DFT results

At the r²SCAN with HSE06 band edges level, interstitial Al in ZrSiO4 (space group I41/amd) (remark: a lower state may be missing; the host's gap may be too narrow; the carriers probably lie mostly on the host's atoms) shows a donor level (0/+1) above Ev of 5.58 eV and a donor level (0/+1) below Ec of 0.87 eV.
At the HSE06 + transition-state theory with a kT/h prefactor level, a regular Al-O bond near the interface of SiO2 on the polar faces of Al0.25Ga0.75N (0.1 Å into the amorphous SiO2 from interface 1, the metal face, (0001), of Al0.25Ga0.75N against SiO2, total charge 0, reaction: Al-O + H2 → Al-H + H-O) (remark: one path at one site in one model; the reactants have a lower arrangement; not checked against measurements) shows a lg(kf/s⁻¹), ZPE-corrected, at 125 °C of 6.5 and a lg(kf/s⁻¹), ZPE-corrected, at 400 °C of 9.3.
At the r²SCAN+rVV10 on rev-vdW-DF2 geometries level, an ordered monolayer of the phosphonic acid C6H2F5O3P (R-PO(OH)2 → RPO3H* + H*, R = pentafluorophenyl, H* on a surface anion) on bare GaN(10-10) (4.06 molecules per nm², 2 per cell) (remark: this kind of calculation missed its lab check; such changes were mostly too negative; protons moved, so the layer isn't quite the equation's product) shows a surface-dipole contribution to the work function change on coating (vacuum-level step, no band bending) of 1.77 eV.
According to r²SCAN with a full core hole, an O atom (neighbours Zn at 1.94 Å (which has 4 O), Ga at 2.01 Å (5 O), Zn at 2.12 Å (4 O), In at 2.33 Å (6 O); 3.14 Å from the defect) at an O vacancy (charge +2; the missing O was bonded to 2 Ga and 2 Zn; nearest metals Ga at 1.9 Å, Zn at 2.4 Å, Ga at 2.4 Å, Zn at 2.5 Å and Zn at 3.6 Å) in amorphous In-Ga-Zn-O (In:Ga:Zn = 2:1:3) (broadening width 1 eV, energies corrected to reproduce the experimental peak in ZnO) (remark: not checked against measurements; a learned potential made the glass; includes a lasting rearrangement of the glass) has an absolute height of the 1st of 3 peaks in the oxygen K-edge absorption spectrum of 1.34 Mb, a peak absorption cross section at the oxygen K edge (2nd peak out of 3) of 0.73 Mb and an O K-edge NEXAFS cross section at the 3rd of 3 maxima of 0.43 Mb.
According to r2SCAN, an O atom (bonded to 2 In and 2 Zn; 3.15 Å from the defect) at an O vacancy (charge +2; the missing O was bonded to 4 Zn; nearest metals Zn at 2.0 Å, Zn at 2.1 Å, Zn at 2.1 Å, Zn at 2.3 Å and Ga at 3.3 Å) in amorphous In-Ga-Zn-O (In:Ga:Zn = 5:1:6) (remark: such values missed their lab check; a learned potential made the glass) has a ¹⁷O quadrupole coupling C_Q (eQV_zz/h) of -1.77 MHz and an electric-field-gradient (EFG) asymmetry η of 0.62.
At the r2SCAN level, As on Si's site next to S on C's site in 4H-SiC (space group P63mc) (in its lowest form at each charge) (remark: the pair may not be bound; its two charges lie on unlike sites or axes; not checked against measurements) shows a triple donor level (+2/+3) above Ev of 0.88 eV, a pressure coefficient of ε(+3/+2) − EV of 9 meV/GPa and a d[EC − ε(+3/+2)]/dP of -6 meV/GPa.
At the r²SCAN+rVV10//rev-vdW-DF2 level, the reaction Pt(CH3)3(Cp)* → Pt(cyclo[CCHCHCHCH])(CH3)3* + H* on Pt(111) (remark: this method puts whole depositions too far uphill; an adsorbate's ring lies on the surface, and has nearly left its metal; a pose with a barely broken bond is lower) shows a reaction energy at infinite separation of the adsorbed species of -1.93 eV.
According to r²SCAN+rVV10 on rev-vdW-DF2 geometries, an ordered monolayer of the amine C6H7N (R-NH2 → RNH2*, R = phenyl) on bare AlN(10-10) (2.59 molecules per nm², 2 per cell) (remark: not checked against measurements; protons moved, so the layer isn't quite the equation's product) has a reaction energy per molecule relative to the uncoated surface and gas-phase molecules (negative = favorable) of -3.37 eV.
According to optB88-vdW//rev-vdW-DF2, the reaction Mo(N(CH3)2)3(NH2)* + H* → Mo(N(CH3)2)2(NH2)* + HN(CH3)2* on Mo/N-terminated β-Mo2N(001) (remark: this method puts whole depositions too far uphill) has a reaction energy at infinite separation of the adsorbed species of -0.14 eV.
At the r2SCAN level, Ir dopant on the Si lattice site at the Shockley partial with 90° between its line and Burgers vector in Si (space group Fd-3m, #227) (Burgers vector 1/6⟨112⟩, line along ⟨110⟩, glide plane (111), core structure: glide set, with the single-period reconstruction, one defect per 15.4 Å of line) (remark: not checked against measurements) shows an ε(0/-1) − E_VBM,bulk at the core of 0.21 eV, a charge transition level ε(+1/0) in the bulk, relative to the VBM of 0.45 eV and a charge transition level ε(0/-1) in the bulk, relative to the VBM of 0.76 eV.
At the PBEsol on HSE06 geometries level, nickel replacing hafnium in zircon-type HfSiO4 (charge -1, spin 3/2, about Cs symmetry, nucleus: Hf with 8 O at 2.10 to 2.29 Å, 3.5 Å from the atom with the most spin, mean of 2 alike) (remark: hardly checked against measurements for such a metal; the isotropic part lacks core polarization) shows a ¹⁷⁷Hf Fermi contact hyperfine interaction of -2.28 MHz and a ¹⁷⁷Hf anisotropic hyperfine parameter b (A∥ = a + 2b) of 0.15 MHz.
At the HSE06 on r²SCAN geometries level, an O atom (bonded to 3 In and 1 Zn; 3.65 Å from the defect) at interstitial H (charge -1; as a hydroxyl; nearest metals In at 2.5 Å, In at 2.7 Å, In at 2.8 Å, In at 2.8 Å and In at 3.1 Å) in amorphous In-Zn oxide (In:Zn = 1:1) (remark: such values missed their lab check; a learned potential made the glass; it may ionize in a larger cell; metals trap two of the electrons, and in HSE06 such forms are almost never as stable as charge +1; the sign means little, as η is near 1) shows a ¹⁷O quadrupole coupling C_Q (eQV_zz/h) of -1.85 MHz.